Computed values

formula  symmetry  method  remark  formation energy [eV per atom]
ordered K0.25Rb0.75LiTe  P-1  DFT-r2SCAN  -  -1.26
MnCoFe6Pt2Ni6  Cm  SOGGA11  doubtful: it includes the strain energy of another functional's geometry  0.00